{"compound": "Ag-alloyed Mo(110), with a top-layer Ag fraction of 0.25", "method": "r2SCAN+rVV10", "remark": "the added element's arrangement is assumed", "surface d-band centre of Ag, referenced to the Fermi energy [eV]": -4.48, "surface d-band centre of Mo, referenced to the Fermi energy [eV]": -0.18}
{"compound": "Ag(111) under 1.5% of biaxial compression", "method": "r2SCAN+rVV10", "surface d-band centre of Ag, referenced to the Fermi energy [eV]": -4.51}